Task: estimate the RPBE//r²SCAN+rVV10 result for the removal of one surface atom as NH3(g) on GaN(10-10), with one F on each top Ga and one H on each top N, after adsorbing 1.0 HF per nm² (0.99 nm² cell) (remark: not checked against measurements; an upper bound).
Answer: removal energy (at the easiest site found, with any ligands taken from the surface) 1.95 eV

Task: estimate the HSE06 (partly with r²SCAN force constants) + T-matrix and Boltzmann transport result for Ca_C in 3C-SiC (charge +2, Ca relaxed off the site, no free-carrier scattering, 1e20 defects/cm³) (remark: the same calculation in r2SCAN missed its lab check on dopants that give free carriers; the defect's scattering is probably a little low; from a small supercell, whose images affect the defect strongly).
Answer: mean phonon-defect scattering rate (2 THz) 0.86 ns⁻¹, mean phonon-defect scattering rate (3 THz) 15 ns⁻¹, mean phonon-defect scattering rate (4 THz) 350 ns⁻¹, mean phonon-defect scattering rate (6 THz) 120 ns⁻¹, mean phonon-defect scattering rate (8 THz) 180 ns⁻¹ and mean phonon-defect scattering rate (12 THz) 170 ns⁻¹

Q: What does LAK with a full core hole on r²SCAN geometries give for an O atom (neighbours Zn at 1.95 Å (which has 4 O), In at 2.13 Å (5 O), In at 2.16 Å (5 O), In at 2.17 Å (6 O); 2.59 Å from the defect) at an O vacancy (charge 0; the missing O was bonded to 4 In; nearest metals In at 2.0 Å, In at 2.1 Å, In at 2.2 Å, In at 2.6 Å and Ga at 3.5 Å) in amorphous In-Ga-Zn oxide (In:Ga:Zn = 3:1:2) (1 eV broadening, energy scale calibrated to ZnO's measured peak) (remark: not checked against measurements; a learned potential made the glass; includes a lasting rearrangement of the glass)?
A: The peak cross-section of the O K-edge absorption (1st of 4 peaks) is 0.78 Mb, the peak cross-section of the O K-edge absorption (2nd of 4 peaks) is 0.69 Mb, the peak cross-section of the O K-edge absorption (3rd of 4 peaks) is 0.81 Mb and the peak cross-section of the O K-edge absorption (4th of 4 peaks) is 0.53 Mb.

Q: What does r2SCAN give for Li_Hf in HfC in Fm-3m, No. 225 (remark: not checked against measurements)?
A: The solution energy (against bulk Li and bulk Hf) is 6.30 eV.

Q: What does r2SCAN give for Ge-for-Ta substitution in amorphous Ir45Ta55 (mean over sites) (remark: a learned potential made the glass)?
A: The Bader charge of Ge is -0.39 e, the Bader volume of Ge is 14.9 Å³, the magnetic moment of Ge is 0 μB and the distance from Ge to its nearest atom is 2.58 Å.

Q: What does B3LYP-D4/C-PCM with 12 explicit outer waters give for [V(C2H4O2)(OH)(H2O)4]²⁺(aq) (octahedral, triplet, ligand bound by 1 carboxyl O, protonated at carboxyl O; ligand, in any protonation state: acetate)?
A: The mean bond length from V to the ligand's carboxyl O is 2.073 Å, the mean bond length from V to hydroxide is 1.896 Å, the mean bond length from V to water is 2.051 Å, the number of hydrogen bonds donated to the outer waters is 9 and the number of hydrogen bonds accepted from the outer waters is 1.

Task: estimate the r²SCAN+rVV10 result for the reaction La-O + CH3OH → La-OCH3 + H-O of one molecule with one La-O bond in non-crystalline La2Si2O7 (at one 2.36 Å bond picked for a low transition state, with the attacked La bonded to 6 O, and the leaving O to 1 Si and 2 La at angles of 101° and 165° to the bond) (remark: not checked against measurements; a learned potential made the glass; other bonds change too; the search is unsure in glasses with a metal).
Answer: energy of the molecule beside the bond before it reacts (relative to the free gas and the empty glass) -1.03 eV

Q: What does PBEsol ΔSCF on r²SCAN+rVV10 geometries give for an N atom (in a molecule with no bond to the surface; bonded to C and Ta) of intact adsorbed Ta(NtBu)(NEt2)3 on (0001) face of beta-Si3N4 bearing 6.0 NH2 and 6.0 NH species per square nanometre (coverage 0.67 per nm²) (remark: not checked against measurements)?
A: The core-level N 1s binding-energy shift (relative to N bonded to C and Ta in gaseous Ta(NtBu)(NEt2)3) is -0.73 eV.

Q: What does HSE06 ΔSCF on r²SCAN+rVV10 geometries give for a surface Hf atom (bonded to 6 O, and to N of the adsorbate; 0.9 Å below the adsorbate-free surface's top heavy atom) beside the adsorbed product of the step O-H* + O-Hf(C5H5)(NMe2)2* → (O)2Hf(C5H5)(NMe2)* + HNMe2 (earlier: HfCp(NMe2)3 binds at O-H and loses NMe2 as HNMe2) on hydroxylated monoclinic HfO2(001), with 7.6 bridging OH per nm² (coverage 0.95 per nm²) (remark: its lab check passed, but had no case like this; the product may have lower forms; less sure for a transition metal in a compound)?
A: The core-level Hf 4f7/2 binding-energy shift (relative to the substrate's own line) is -0.04 eV.

Q: What does HSE06 on r²SCAN geometries give for an In atom (bonded to 5 O; 3.95 Å from the defect) (the higher in coupling of 2 such) at an O vacancy (charge +2; the missing O was bonded to 4 In; nearest metals In at 2.1 Å, In at 2.4 Å, In at 2.4 Å, In at 2.7 Å and In at 3.6 Å) in amorphous oxide with a metal composition of In:Ga:Zn = 10:1:1 (remark: such values missed their lab check, which had only other elements; a learned potential made the glass)?
A: The quadrupole coupling C_Q of ¹¹⁵In is 202 MHz.

Q: What does r²SCAN+rVV10 give for zinc blende GaN with Be on 16.7% of the cation sites and Hf on 16.7% of the cation sites (stress-free, one quasi-random Ga32Be8Hf8N48 cell)?
A: The volume per cation site is 22.54 Å³.

Q: What does r²SCAN+rVV10 give for a Sb atom (in I2Sb; bonded to 2 I, and to O of the surface) of the adsorbed product of the step O-H* + SbI3 → O-SbI2* + HI on α-cristobalite SiO2(101) slab with single (Q3) silanols at a coverage of 4.9 nm⁻² (coverage 0.61 per nm²) (remark: the product may have lower forms)?
A: The shortest bond length Sb-I is 2.74 Å, the longest bond length Sb-I is 2.81 Å, the bond length Sb-O (to the surface) is 1.94 Å and the height above the adsorbate-free surface's top heavy atom is 1.2 Å.

Task: estimate the r2SCAN result for interstitial Li in YAl3N4 in Cm (an ordered alloy).
Answer: distance from the Li atom to its nearest neighbour, N (charge +1) 2.07 Å

Q: What does LAK on r²SCAN geometries give for a Zn atom (bonded to 3 O; to 4 O without the defect; 2.51 Å from the defect) at an O vacancy holding one H (charge -1; as H on metal; the missing O was bonded to 1 In and 3 Zn; nearest metals Zn at 1.7 Å, In at 1.8 Å, Zn at 2.2 Å, Zn at 2.5 Å and Zn at 3.5 Å) in amorphous In-Ga-Zn oxide (In:Ga:Zn = 1:1:2) (remark: such values missed their lab check; a learned potential made the glass; it may ionize in a larger cell; metals trap two of the electrons, and in HSE06 such forms are almost never as stable as charge +1)?
A: The quadrupole coupling C_Q of ⁶⁷Zn is 48.5 MHz.

Q: What does r²SCAN+rVV10 on rev-vdW-DF2 geometries give for an ordered monolayer of the carboxylic acid C7H6O2 (R-COOH → RCOO* + ½ H2, R = phenyl) on bare WC(0001), ending in W (remark: not checked against measurements; a small difference, which magnifies errors; at one density or more, a carboxylate has bent over, and binds through its carbon too; at one density or more, a ring has leant over, and binds through its carbons)?
A: The reaction energy per added molecule (on going from 3.42 to 3.90 per nm², negative if favourable) is -8.1 eV and the reaction energy per added molecule (on going from 3.90 to 4.55 per nm², negative if favourable) is 0.2 eV.

Q: What does ωB97M-V/C-PCM//B3LYP-D4 give for the aqueous oxidation of the Si-Si bond of SiH2-SiH2 in the ring SiH2(SiH2)4 (a cluster model of amorphous silicon) by H2O2 (3 further explicit waters, etchant at 1 mol/L, an alternative to the lowest path found, one-step oxidation) (remark: this method missed its lab check)?
A: The Gibbs energy barrier at 25 °C (largest rise from the reactants or any minimum reached first) is 148.0 kJ/mol.

Task: estimate the HSE06 result for a near-interface P vacancy, Al2O3 on In-terminated (001) InP (8.0 Å into the InP from interface 1, the upper cation-terminated (001) face of InP against Al2O3, at a site bonded to 4 In) (remark: one site in one model; this method missed its lab check; includes rebonding).
Answer: mass-weighted displacement ΔQ between the charge states (+1/-1) 16.2 amu^½ Å

Q: What does TASK give for an O vacancy with added H near the interface of amorphous HfO2 on amorphous SiO2 (2.0 Å into the amorphous HfO2 from interface 1) (remark: one site in one model; a metastable level in HSE06; includes a wider rearrangement of the stack; the same calculation in HSE06 missed its lab check)?
A: The transition level above valence band of amorphous HfO2 (0/-1) is 4.04 eV.

Q: What does DD-PBE0 on HSE06 geometries give for Hg_Al in alpha-Al2O3 in R-3c, No. 167 (charge 0, spin 1/2, about C1 symmetry, nucleus: O with 3 Al at 1.80 to 1.92 Å and 1 Hg at 2.09 Å, 2.83 Å from the atom with the most spin)?
A: The isotropic ¹⁷O hyperfine coupling a is -2.61 MHz, the axial ¹⁷O hyperfine coupling b (A∥ = a + 2b) is -7.02 MHz, the quadrupole coupling eQVzz/h of ¹⁷O is 2.50 MHz and the net spin on the atom (in its Voronoi cell) is 0.034 electrons.

Q: What does HSE06 give for the C_Ge–N_Ge complex in Ge (net spin 0 μB at charge -1 and 1 μB at charge -2, in a metastable form at charge -1) (remark: it has rearranged away from the named sites; one charge is never the lowest (negative U); depends on the cell's size; such values missed their lab check)?
A: The emission width at 0 K (electron capture at charge -1) is 0.08 eV and the emission width at 0 K (hole capture at charge -2) is 0.05 eV.

Q: What does PBEsol give for the band of the rock of GeH3 bonded to Si (mixed with the motion of the slab's own bonds; 2 modes per cell) at the reacting site after the step GeH4(g) → GeH3* + H* (at two bonded surface atoms (bare Si and bare Si)) on Si(110) covered with hydrogen except at the reacting site (1.3 nm² cell) (remark: not checked against measurements; the product may have lower forms)?
A: The infrared intensity (per cell, field normal to the surface) is 1.0 km/mol.

Task: estimate the DD-PBE0 on HSE06 geometries result for the Al_Zr–La_Zr complex in m-ZrO2 (charge -1, spin 1/2, about C1 symmetry) (remark: this charge is never the stable one).
Answer: net spin on all the Al atoms 0.00 electrons, net spin on all the La atoms 0.01 electrons, net spin on all the O atoms 1.02 electrons and net spin on all the Zr atoms -0.03 electrons

Q: What does HSE06 give for the Ge_Al–Si_Al complex in AlN (charge +1, spin 1/2, about Cs symmetry, nucleus: Ge with 4 N at 1.93 to 2.24 Å, part of the defect and with the most spin) (remark: this charge is never the stable one)?
A: The quadrupole coupling eQVzz/h of ⁷³Ge is 19.1 MHz, the field-gradient asymmetry η is 0.69, the net spin on the atom (in its Voronoi cell) is 0.316 electrons, the net s spin on the atom (in its PAW sphere) is 0.191 electrons, the net p spin on the atom (in its PAW sphere) is 0.069 electrons and the net d spin on the atom (in its PAW sphere) is 0.001 electrons.

Q: What does PBEsol give for the band of the C-H stretch of CH2 bonded to C and two Ru (the higher in wavenumber of 2 such; one mode per cell) at the reacting site after the step ZnEt2 → ZnEt* + Et* on Ru(0001), with a quarter layer of O in hcp hollows (2×2) (1.0 nm² cell) (remark: such values missed their lab check in r2SCAN+rVV10; the product may have lower forms)?
A: The harmonic wavenumber is 2957 cm-1.